Within DFT-HSE06, Ru<sub>i</sub> in hexagonal MoSi<sub>2</sub> is found to have a d<sub>min</sub>(Ru–Si), q = -2 of 2.11 Å.
Within DFT-r2SCAN, Ru<sub>i</sub> in ordered Ge<sub>0.25</sub>Si<sub>0.75</sub> [P-4m2] (ordered alloy) is found to have a d<sub>min</sub>(Ru–Si), q = 0 of 2.44 Å.
Ru on C's site in 3C-SiC [F-43m] was studied in DFT-r2SCAN, where its d<sub>min</sub>(Ru–Si), q = +2 equals 2.19 Å and its Ru dopant offset from the lattice site at q = +2 equals 0.91 Å.